r²SCAN + Landauer transport gives the Σ3 (221̄)/(001)[11̄0] ATGB in CsCl-type RhAl (remark: this method missed its lab check on pure metals' clean boundaries) a RA of 3.84 fΩ m², a 1 − T̄ for electrons incident from the (221̄) grain (T̄ = mean transmission probability) of 60.9 %, a 1 − T̄ for electrons incident from the (001) grain (T̄ = mean transmission probability) of 65.1 % and a Landauer–Büttiker conductance per unit area of 0.1642 ×10¹⁵ S/m². harmonic transition-state theory on rev-vdW-DF2 predicts that the reaction Sc(MeCp)3* + H* → Sc(MeCp)2* + MeCpH* on Al/Sc-terminated Al3Sc(111) (MeCpH: 1-methylcyclopentadiene) (remark: this method missed its lab check on barriers; the saddle is only one stage's, and another may be higher; DFT didn't follow the whole path) has a log10 of the forward reaction rate per site in s⁻¹ at unit coverages and 200 °C of -0.8, a log10 of the forward reaction rate per site in s⁻¹ at unit coverages and 300 °C of 1.6, a log10 of the forward reaction rate per site in s⁻¹ at unit coverages and 400 °C of 3.3 and a common logarithm of the rate constant of the back reaction in s⁻¹ per site, at 300 °C and unit coverages of 3.1. r²SCAN molecular dynamics predicts that the recoil ejection of Cl from the surface of initially clean TiN(100) with 5.6 Cl atoms added per nm² (outermost Cl atom with 1 Cl-Ti bond to the surface, 4.23 eV recoil along the outward surface normal, 0.71 nm² cell, 0 K, single trajectory) has a restoring force on Cl at 12.9 fs of 2.40 eV/Å, a restoring force on Cl at 24.48 fs of 2.03 eV/Å, a restoring force on Cl at 40.99 fs of 1.39 eV/Å, a restoring force on Cl at 60.64 fs of 0.74 eV/Å and a restoring force on Cl at 88.71 fs of 0.21 eV/Å. r²SCAN with semicore states gives an O atom (bonded to 2 In and 1 Ga at 1.84 to 2.32 Å) in a-In–Ga–Zn–O with cation ratio In:Ga:Zn = 4:1:1 (quenched structure 4, no defects) (remark: such values missed their lab check; a learned potential made the glass; the sign means little, as η is near 1) a C_Q (e²qQ/h) of ¹⁷O of 3.27 MHz. r²SCAN predicts that a freestanding 1.13 nm (110) film of CoSi₂ [Fm3̄m] (thickness: 6 atomic layers, adsorbate: O (ordered, top side only), coverage: 5 atoms/nm²) has a density of states at the Fermi energy per conductor atom of 0.414 states/(eV atom). ωB97X-D3(BJ) predicts that the transition state of the gas-phase ligand exchange Rh(hfac)(CO)2 + AlH3 → RhH(CO)2 + AlH2(hfac) (singlet path, step 2 of 2; hfac: hexafluoroacetylacetonate) has an abs(ν_imag) of 76 cm⁻¹, a length of the additional Rh-Al bond between the two reactants of 2.78 Å, a Rh-Al Mayer bond order (extra bond between the reactants) of 0.28 and a net Hirshfeld charge on the first reactant moiety of 0.10 e. rev-vdW-DF2 predicts that the reaction cyclo[C(C(C)(CH3))CCC(C)CHCH]* → CH3C(C)C(CC)CHCHCC* on Ru(0001) (remark: not checked against measurements) has an energy change of the surface reaction, each species adsorbed on its own of -0.13 eV. transition-state theory with Eckart tunneling on ωB97M-V//ωB97X-D3(BJ) predicts that the gas-phase addition of HCHO to WO₂Cl₂ to form W(HCOO)(OH)Cl₂ (remark: not checked against measurements; needs a change of spin, so may be far slower; may be far slower at low pressure; a path in another spin may be far faster; strong spin-orbit coupling is left out) has a log10(k∞/cm³ molecule⁻¹ s⁻¹) at 100 °C on the singlet surface of -44.0, a log10(k∞/cm³ molecule⁻¹ s⁻¹) at 200 °C on the singlet surface of -38.4, a log10(k∞/cm³ molecule⁻¹ s⁻¹) at 300 °C on the singlet surface of -34.5 and a log10(k∞/cm³ molecule⁻¹ s⁻¹) at 400 °C on the singlet surface of -31.7.